## InTlSiF6 [Fm-3m, cubic]
r2SCAN+rVV10 results
shear modulus μ: 6 GPa
modulus of elasticity in tension: 16 GPa

## RuRh2Te6 [C2/m, monoclinic]
r2SCAN+rVV10 results
crystallographic density Dx: 8.44 g/cm3
energy relative to competing phases: 3 meV per atom
cohesive energy Ec: 4.16 eV atom⁻¹
DOS at the Fermi level: 0.13 per eV per atom

## SnHg2Cu2Se4Cl2 [P1, triclinic], nonmagnetic calculation
r2SCAN+rVV10 results
enthalpy of formation: -0.39 eV atom⁻¹

## Co2CaN2 [P-3m1, trigonal], double counting: fixed, bands: pbesol, kelvin: 600
PBEsol+DMFT at 600 K with a fixed double counting results
magnetic-ion share of the DMFT DOS at the gap edge where that share is smaller (0 if gapless or if a wide band sets the gap): 0.00 %